According to r2SCAN-D4/SMD//B3LYP-D4, the aqueous cleavage of the Si-O bond of Si(OH)F2-OSiH3 (a cluster model of SiO2) by H3PO4 (1 further explicit water, etchant at 1 mol/L, associative path) (remark: this method missed its lab check; in ωB97M-V/SMD it lies below a neighboring minimum, so is no barrier from that side) has a Gibbs free energy of the first transition state (Si-O bond formation) relative to the separated reactants at 25 °C of 25.7 kJ mol⁻¹ and a ΔG of TS2 vs. separated reactants (H transfer, 25 °C) of 42.9 kJ mol⁻¹.
According to ωB97M-V/C-PCM//B3LYP-D4, the bond-cleaving attack of F⁻ in water on the Sn–N bond of Sn(OH)3-NHSn(OH)3 (a model cluster for an oxidized Sn nitride surface) (3 additional explicit H₂O, etchant at 1 mol L⁻¹, path starting with binding of the new group at the metal center) (remark: this method missed its lab check; includes the metal's uptake of water; the metal may hold too few waters; forms with a further bridge, which can be much lower, were left out) has a Gibbs free energy of the first transition state (Sn-F bond formation and H transfer) relative to the separated reactants at 25 °C of -87.1 kJ mol⁻¹.